tetragonal AuNi2VS4 (gold nickel vanadium sulfide) (P-42m) | PET-OMat-S (machine-learned potential) | elastic stiffness c44 10.39 GPa | ν (Hill average) 0.309 | isotropic aggregate V_P 3.717 km s⁻¹ | transverse wave speed c_T in a polycrystalline solid 1.956 km s⁻¹ | Debye temperature from elastic constants 238.0 K
orthorhombic W-Co compound WCo5 (Amm2) | PBEsol | cell volume per atom 11.1 Å³/atom
orthorhombic BaSrRhH5 (barium strontium rhodium hydride) (Imm2), +2.4% uniaxial strain along [100], other dimensions held | r2SCAN | computed smallest valence-to-conduction band gap at the same k-point 0.863 eV
Au5In2Sn2 (P-3m1), at 0.5 GPa | BEEF-vdW (remark: doubtful) | electronic density of states near the Fermi level (within about 0.2 eV) 0.351 states/eV per atom
tetragonal Y-Li-Ga compound YLi2Ga2 (I4/mmm) | r2SCAN | computed bandgap energy 0.00 eV
orthorhombic HAlS2 (Pmn21) | rev-vdW-DF2 | cell volume per atom 16.2 Å³/atom
cubic KFeO3 (potassium iron oxide) (Pm-3m), spins 120° spiral | PBEsol | average nearest-neighbour interatomic distance 2.046 Å
tetragonal Zr4Pd4In2BiSb (I-4), +1% biaxial strain in the (001) plane | HSE06 | perpendicular strain ε_⊥ along the (001) normal -0.954 %